DFT results

At the DFT-PBEsol level, N_{O} in stishovite (SiO2) (under +1% of biaxial strain in the (001) plane, 12.5% N) (remark: doubtful) shows a lattice constant c of 2.693 Å.
According to PBE+D3(BJ), Mo_{W} in NbWSe4 in P-3m1, No. 164 (1 in 6) (remark: doubtful) has a lattice constant c of 25.34 Å.
At the rev-vdW-DF2 level, Sb_{Te} (site 1 of 4) in WMo3S4Te4 in P3m1, No. 156 (1 in 12) (remark: doubtful) shows a lattice constant c of 26.34 Å.
According to rev-vdW-DF2, Fe2PAsSe6 in Cm, No. 8 (remark: doubtful) has a lattice constant c of 6.473 Å.
According to PBE+D3(BJ), N_{C} (next to 3 Si) in ordered Ge0.5Si0.5C in P3m1, No. 156 (1 in 18) (remark: doubtful) has a lattice constant c of 6.542 Å and a change in volume per atom of -2.106 %.
At the DFT-PBEsol level, tetragonal perovskite PbTiO3 (remark: doubtful) shows a lattice constant c of 4.261 Å. Experiment gives PbTiO3 (P4mm) a = 3.896, c = 4.136 Å (tetragonal perovskite type).
At the DFT-PBEsol level, F substituting for O (next to 2 Hf) in PbSrHfTiO6 in Pmm2 (8.33% F) (remark: doubtful) shows a lattice constant c of 4.179 Å and a mean distance from the doped site to its 2 nearest neighbours of 2.186 Å.
At the DFT (r2SCAN) level, Li6CuAl in P-6m2, No. 187 shows a lattice constant c of 4.676 Å.
According to DFT (LDA), N substituting for O (next to 3 Cd and 1 Mg) in Mg3CdZn2O6 in P3m1 (16.7% N) (remark: doubtful) has a lattice constant c of 15.96 Å.
At the rev-vdW-DF2 level, As_{Te} in MoSeTe in P-6m2, No. 187 (under +1% of biaxial strain in the (0001) plane, 12.5% As) (remark: doubtful) shows a lattice constant c of 13.28 Å.
According to DFT-PBEsol, wurtzite CdO in P63mc, No. 186 (under -1% of biaxial strain in the (0001) plane) (remark: doubtful) has a lattice constant c of 5.781 Å.
According to PBE+D3(BJ), Bi substituting for Te in trigonal Te in P3221 (under +1% of biaxial strain in the (0001) plane, 1 in 27) (remark: doubtful: the k-mesh, or the interpolation on it, may be too coarse) has a lattice constant c of 6.011 Å, a mean distance from the doped site to its 2 nearest neighbours of 3.011 Å and a change in volume per atom of 0.006 %.
At the DFT-PBEsol level, Cd_{Na} in Na2BaNBr in P4/mmm, No. 123 (12.5% Cd) shows a lattice constant c of 5.552 Å, a mean distance from the doped site to its 2 nearest neighbours of 2.079 Å and a change in volume per atom of 0.333 %.
At the DFT-PBEsol level, Si substituting for Ga in GaBAs2 in R3m (1 in 7) (remark: doubtful) shows a lattice constant c of 18.49 Å.
At the DFT-PBE level, B2CSe in R3m (remark: doubtful) shows a lattice constant c of 19.85 Å.
At the DFT-PBE level, N_{O} (site 3 of 4) in LiScBi2O7 in C2, No. 5 (14.3% N) shows a lattice constant c of 5.489 Å and a mean distance from the doped site to its 2 nearest neighbours of 2.229 Å.
According to PBE+D3(BJ), S in P3121 has a lattice constant c of 4.411 Å, a density of 2.233 g/cm³, a mean distance to the nearest neighbour of 2.077 Å and a mean distance from S to its 2 nearest neighbours of 2.077 Å. When S (rhombic α, Fddd) is measured, the density is 2.07 g/cm³ (293 K).
At the DFT-PBE level, F_{O} (next to 1 W) in ordered W0.5Mo0.5O3 in P4mm, No. 99 (1 in 24) (remark: doubtful) shows a lattice constant c of 4.098 Å and a mean distance from the doped site to its nearest neighbour of 1.936 Å.
According to DFT-PBE, Cs2Au2I3Cl3 in Fmm2, No. 42 (remark: doubtful) has a lattice constant c of 11.33 Å and a mean distance from Au to its 2 nearest neighbours of 2.466 Å.
At the PBE+D3(BJ) level, Hg_{Ga} (next to 1 Ga and 3 Se) in InGa3Se3S in P3m1, No. 156 (16.7% Hg) (remark: doubtful) shows a lattice constant c of 16.06 Å.
At the DFT-PBE level, Cd substituting for Li in LiGaAsI in R3m (25% Cd) (remark: doubtful) shows a lattice constant c of 22.65 Å.
According to r2SCAN+D3(BJ), AlSe in C2/m, No. 12 (remark: doubtful) has a lattice constant c of 5.731 Å.
At the DFT-PBEsol level, Zr substituting for Y in LaYO3 in P3m1 (25% Zr) shows a lattice constant c of 6.011 Å, a mean distance from the doped site to its 4 nearest neighbours of 2.058 Å and a change in volume per atom of -0.430 %.
At the DFT (r2SCAN) level, Cu_{Zn} in chalcopyrite ZnGeAs2 (25% Cu) (remark: doubtful) shows a lattice constant c of 11.18 Å.